DFT results

Task: estimate the r2SCAN meta-GGA result for MnHgTeO6 [Pna2_1, #33].
Answer: shear modulus 75 GPa and Young's modulus 195 GPa

Q: What does r2SCAN+rVV10 give for RbYSn2O6 [P21/c]?
A: The shear modulus is 51 GPa and the Young's modulus is 133 GPa.

Task: estimate the r2SCAN meta-GGA result for VSc4C4 [C2/m, #12].
Answer: shear modulus 92 GPa and Young's modulus 226 GPa

Task: estimate the r2SCAN meta-GGA result for W2TaSi [P4/nmm, #129].
Answer: shear modulus 131 GPa and Young's modulus 335 GPa

Q: What does DFT (PBEsol) give for CuRhRa [Imma, #74]?
A: The shear modulus is 25 GPa and the Young's modulus is 67 GPa.

Q: What does r2SCAN+rVV10 give for BiRbO3 [C2/m, #12]?
A: The shear modulus is 16 GPa and the Young's modulus is 40 GPa.

Task: estimate the r2SCAN+rVV10 result for SnGa2ZnN4 [Pmn2_1, #31].
Answer: shear modulus 89 GPa and Young's modulus 228 GPa

Q: What does r2SCAN+rVV10 give for Sm3Au3Sb4 [I-43d]?
A: The shear modulus is 46 GPa and the Young's modulus is 118 GPa.

Task: estimate the r2SCAN meta-GGA result for IrLa4P2F2 [R-3m, #166].
Answer: shear modulus 39 GPa and Young's modulus 100 GPa

Task: estimate the r2SCAN+rVV10 result for Li2Cr2O7 [Pnma].
Answer: shear modulus 6 GPa and Young's modulus 17 GPa

Q: What does r2SCAN meta-GGA give for MgAcSi [P4/nmm, #129]?
A: The shear modulus is 40 GPa and the Young's modulus is 97 GPa.

Q: What does r2SCAN meta-GGA give for Zr4Co7Si6 [Im-3m]?
A: The shear modulus is 125 GPa and the Young's modulus is 308 GPa.